* Zr3NiCu2Al3 [P31m, no. 157], neutral point defect Cu_Zr, supercell size: 27 atoms: PBEsol density of states within about 0.4 eV of the Fermi level 0.593 states/eV per atom
* Y8Ge5S [I-4, no. 82], neutral point defect Va_Ge (site 1 of 2), supercell size: 28 atoms: HSE06 density of states within about 0.4 eV of the Fermi level 0.660 states/eV per atom
* Mg4GaPb [P4/mmm, no. 123]: LDA density of states within about 0.4 eV of the Fermi level 0.332 states/eV per atom
* La2Ni2GeSi [P4mm, no. 99], neutral point defect Ni_Ge, supercell size: 24 atoms: r²SCAN density of states within about 0.4 eV of the Fermi level 0.762 states/eV per atom
* CaZn4Al2 [I4/mmm], neutral Zn vacancy, 28-atom cell: MS-PBEl density of states within about 0.4 eV of the Fermi level 0.341 states/eV per atom
* Ba2MgZn3Si4 [P-4m2, no. 115]: r²SCAN density of states within about 0.4 eV of the Fermi level 0.239 states/eV per atom
* TiMo2Ge6 [C222, no. 21], point defect As_Ge (next to 5 Ge, 2 Mo and 3 Ti), 1 in every 24 substituted: r²SCAN density of states within about 0.4 eV of the Fermi level 0.382 states/eV per atom
* Sc4Pt2PdCu [R-3m, no. 166]: r²SCAN density of states within about 0.4 eV of the Fermi level 0.594 states/eV per atom
* ZrZn3 [P63/mmc], neutral Zn-on-Zr antisite, 24-atom cell: mBEEF density of states within about 0.4 eV of the Fermi level 0.440 states/eV per atom
* TaPd [P4/nmm, no. 129], point defect Au_Pd, 1 in every 16 substituted: optPBE-vdW density of states within about 0.4 eV of the Fermi level 0.675 states/eV per atom
* L12 Pt3Sn [Pm-3m, no. 221], point defect Si_Sn, doped with 12.5% silicon: r2SCAN+SOC density of states within about 0.4 eV of the Fermi level 0.330 states/eV per atom
* LaRh3Ga2 [P6/mmm, no. 191]: r²SCAN density of states within about 0.4 eV of the Fermi level 0.479 states/eV per atom
* Mg2Si [Pnma], Pb substituting for Mg (12-fold site), 1 in 16: r2SCAN+SOC density of states within about 0.4 eV of the Fermi level 0.198 states/eV per atom
* ZrNiSi [Pnma, no. 62]: AM05 density of states within about 0.4 eV of the Fermi level 0.491 states/eV per atom
* Fe4Pt3CuNi [Cm, no. 8]: r²SCAN density of states within about 0.4 eV of the Fermi level 0.607 states/eV per atom, spin polarisation near the Fermi level -53.30 %, largest spin moment on one atom 3.126 μB
* Ge6Si5C3 [Cm, no. 8], neutral point defect C_Ge (site 3 of 6), supercell size: 28 atoms: r²SCAN density of states within about 0.4 eV of the Fermi level 0.050 states/eV per atom